NaCl-type ScS(110) slab, 7.3 Å thick film | CHGNet 0.3.0 (machine-learned potential) | γ_surf 0.4 J m-2
AlGa2PAs2(100) slab [I-4m2, tetragonal], 4.0 Å thick film | PBE (remark: doubtful: it includes the strain energy of another functional's geometry) | γ_surf 0.5 J m-2
Pd2LiSb(110) slab [Fm-3m, cubic], 6.8 Å thick film | PBE | γ_surf 0.7 J m-2
AgO(101) slab [P42/mmc, tetragonal], 8.3 Å thick film | PBE (remark: doubtful: it includes the strain energy of another functional's geometry) | γ_surf 0.6 J m-2